Simulation summary

| crystal | symmetry | system | functional | remark | result |
|---|---|---|---|---|---|
| rhombohedral As2 Cs5 Cu1(10-10) slab | R-3m, no. 166 | 8.8 Å thick layer | BEEF-vdW | doubtful: it includes the strain energy of another functional's geometry | surface energy 0.2 J m⁻² |
| monoclinic Co1 Sb1 Sc4(110) slab | C2/c, no. 15 | 12.8 Å thick layer | r2SCAN | - | surface energy 0.9 J m⁻² |
| trigonal Co1 Rh2(10-10) slab | P-3m1, no. 164 | 6.8 Å thick layer | PBEsol | - | surface energy 2.7 J m⁻² |
| hexagonal Ni3 Sn1 | P6_3/mmc, no. 194 | Ga on the Sn site, substituted fraction x = 1/6 | HSE06 | - | near-Fermi-level density of states (DOS, window half-width ≈ 0.4 eV) 0.408 states/eV per atom |